First-principles data

Compound; Symmetry; Case; Method; Surface energy [J/m^2]
Gd1 Ir1 Si3; I4mm, #107; (100) surface; DFT-r2SCAN; 1.33
Ag2 Cd1 S2 Se2 Sn1; C2, #5; (111̄) surface; DFT-r2SCAN; 0.33